r²SCAN50 predicts that Tl<sub>In</sub> in VSnInBr<sub>6</sub> (P312) (substituted fraction x = 1/6) has a computed widest gap near the Fermi level of 2.627 eV, a net spin moment of the cell of 12 μB and a largest spin moment on one atom of 2.652 μB.

r2SCAN meta-GGA predicts that a neutral Sn-on-Cd antisite (site 2 of 2) in Cd3SnSe4 (P4/mmm) (32-atom cell) has a mean outward shift of the defect site's first shell of neighbours of 0.059 Å and a largest shift of a host atom of 0.093 Å.

vdW-DF-C09 predicts that Ag<sub>Si</sub> (site 1 of 2) in keatite (SiO<sub>2</sub>) (substituted fraction x = 1/12) has a net spin moment of the cell of 1 μB and a largest spin moment on one atom of 0.203 μB.

r2SCAN meta-GGA gives Cs<sub>Rb</sub> in ZrAg<sub>2</sub>Rb<sub>2</sub>Se<sub>2</sub>Te<sub>2</sub> (C2) (substituted fraction x = 1/8) a lattice constant a of 6.415 Å, a lattice constant b of 14.57 Å, a lattice constant c of 6.407 Å, a mean distance from the doped site to its 18 nearest neighbours of 4.156 Å and a change in volume per atom of 0.804 %.

SOGGA11-X gives Ag<sub>Y</sub><sup>0</sup> in AgY<sub>3</sub>Ca<sub>3</sub>S<sub>8</sub> (R-3m) (30-atom simulation cell) (remark: doubtful) a computed widest gap near the Fermi level of 1.930 eV.

TASK predicts that ReSTe (P-1) has a hole mass (harmonic mean over directions) of 0.709 m_e.

HSE06 hybrid DFT gives Sn<sub>4</sub>Au<sub>4</sub>Cu<sub>3</sub>Ag (C2/m) a density of states within about 0.4 eV of the Fermi level of 0.256 states/eV per atom.

r2SCAN meta-GGA predicts that a neutral O interstitial in Ti2InS (R3m) (28-atom cell) has a largest shift of a host atom of 0.210 Å.

DFT (PBEsol) predicts that a (010)-oriented Ga<sub>2</sub>Au<sub>8</sub>Sc surface (P-1) (9.8 Å thick film) has a work function of 4.98 eV.

DFT (PBEsol) gives a (100)-oriented Zn<sub>4</sub>RuSc<sub>2</sub> surface (P4/nmm) (6.7 Å thick film) a work function of 4.04 eV.

PET-OMat-S (machine-learned potential) predicts that Ti3WNi2 (P4/mmm) has a volume of 14.5 Å³ per atom.

r²SCAN+rVV10 gives Al<sub>Ni</sub><sup>0</sup> (site 1 of 2) in Al<sub>5</sub>Ni<sub>2</sub>PtCo<sub>2</sub> (P4mm) (40-atom simulation cell) a density of states within about 0.4 eV of the Fermi level of 0.429 states/eV per atom.